diamond cubic Si (Fd3̄m, cubic), Mnᵢ, charge +2, spin 5/2, about Td symmetry, nucleus: Mn with 10 Si at 2.48 to 2.77 Å, part of the defect and with the most spin by HSE06 => net spin within the atom's Voronoi cell 4.186 electrons, integrated s spin density inside the atomic PAW sphere 0.028 electrons, site-projected net spin of p character (PAW sphere) 0.030 electrons, atomic d spin population ρd (PAW sphere) 4.012 electrons